ordered Ga0.5Al0.5Sb (P-4m2), substitutional potassium on the aluminum site (K_Al), alloy with ordered site occupancies; r²SCAN+rVV10 (remark: this charge state isn't settled); net atomic charge of K from Bader analysis, defect charge state 0 0.72 e
cubic SrTiO3 (Pm-3m), K dopant on a Ti site; r2SCAN; net atomic charge of K from Bader analysis, defect charge state -1 0.78 e; net atomic charge of K from Bader analysis, defect charge state -3 0.75 e